Computed values

In experiments on ZnGeN2 (Pna21), the band gap is 3.4 eV (vapor-liquid-solid grown, photoluminescence). At the HSE06 level, β-NaFeO2-type ZnGeN<sub>2</sub> shows a calculated least direct gap of 3.30 eV and a calculated band gap with spin-orbit coupling of 3.30 eV.